Calculated properties

With r²SCAN, we obtain for Ta2AlC MAX phase (P63/mmc) a resistivity from phonons at 300 K (in the basal plane) of 9.912 μΩ cm, a resistivity from phonons at 300 K (along c) of 53.67 μΩ cm, an electron-phonon coupling constant λ of 0.320 and an electrons' mean free path at 300 K of 10.65 nm. Experiment gives it a resistivity of 25.6 μΩ cm (ceramic).

With r²SCAN, we obtain for TiNb2Ru5Al2 (P4/mmm) a resistivity from phonons at 300 K (in the basal plane) of 13.26 μΩ cm, a resistivity from phonons at 300 K (along c) of 42.34 μΩ cm, an electron-phonon coupling constant λ of 0.373 and an electrons' mean free path at 300 K of 15.08 nm.

Calculations on tetragonal SrCuIn2Sn (I4mm, tetragonal) with r²SCAN yield a resistivity from phonons at 300 K (in the basal plane) of 10.47 μΩ cm, a resistivity from phonons at 300 K (along c) of 37.91 μΩ cm, an electron-phonon coupling constant λ of 0.260 and an electrons' mean free path at 300 K of 17.43 nm.

With r²SCAN, we obtain for hexagonal NiAu3 (P6_3/mmc, hexagonal) a resistivity from phonons at 300 K (in the basal plane) of 5.596 μΩ cm, a resistivity from phonons at 300 K (along c) of 6.334 μΩ cm, an electron-phonon coupling constant λ of 0.155 and an electrons' mean free path at 300 K of 17.75 nm.

With r²SCAN, we obtain for MgPt6Ga (P4/mmm) a resistivity from phonons at 300 K (in the basal plane) of 22.43 μΩ cm, a resistivity from phonons at 300 K (along c) of 24.16 μΩ cm, an electron-phonon coupling constant λ of 0.546 and an electrons' mean free path at 300 K of 4.724 nm.

Calculations on Zr3Nb3N4 (R32) (on the lattice of Zr3Mo3N4) with r²SCAN yield a resistivity from phonons at 300 K (in the basal plane) of 88.50 μΩ cm, a resistivity from phonons at 300 K (along c) of 124.4 μΩ cm, an electron-phonon coupling constant λ of 0.764 and an electrons' mean free path at 300 K of 1.933 nm.

Calculations on tetragonal BaCaSb (P4/nmm, tetragonal) with GGA-PBEsol (remark: doubtful) yield a resistivity from phonons at 300 K (in the basal plane) of 425.7 μΩ cm, a resistivity from phonons at 300 K (along c) of 126.1 μΩ cm, an electron-phonon coupling constant λ of 3.618 and an electrons' mean free path at 300 K of 1.354 nm.

With GGA-PBEsol, we obtain for rhombohedral LaSr4 (R-3m, rhombohedral) (remark: doubtful) a resistivity from phonons at 300 K (in the basal plane) of 69.28 μΩ cm, a resistivity from phonons at 300 K (along c) of 130.1 μΩ cm, an electron-phonon coupling constant λ of 0.246 and an electrons' mean free path at 300 K of 5.842 nm.

Calculations on tetragonal LaYMo2B2N2 (P4mm, tetragonal) with r²SCAN yield a resistivity from phonons at 300 K (in the basal plane) of 11.52 μΩ cm, a resistivity from phonons at 300 K (along c) of 36.88 μΩ cm, an electron-phonon coupling constant λ of 0.291 and an electrons' mean free path at 300 K of 13.55 nm.

Calculations on rhombohedral HfZrSiP (R3m, rhombohedral) (on the lattice of HfZrAsP) with r²SCAN (remark: doubtful) yield a resistivity from phonons at 300 K (in the basal plane) of 118.3 μΩ cm, a resistivity from phonons at 300 K (along c) of 171.5 μΩ cm, an electron-phonon coupling constant λ of 1.090 and an electrons' mean free path at 300 K of 1.457 nm.

Calculations on TaWMo2N4 (P-3m1) (at 3 GPa) with GGA-PBEsol yield a resistivity from phonons at 300 K (in the basal plane) of 10.46 μΩ cm, a resistivity from phonons at 300 K (along c) of 46.50 μΩ cm, an electron-phonon coupling constant λ of 0.610 and an electrons' mean free path at 300 K of 6.288 nm.

Calculations on hexagonal V2Nb3N5 (P-6m2, hexagonal) with GGA-PBEsol (remark: doubtful) yield a resistivity from phonons at 300 K (in the basal plane) of 25.30 μΩ cm, a resistivity from phonons at 300 K (along c) of 55.53 μΩ cm, an electron-phonon coupling constant λ of 0.105 and an electrons' mean free path at 300 K of 17.20 nm.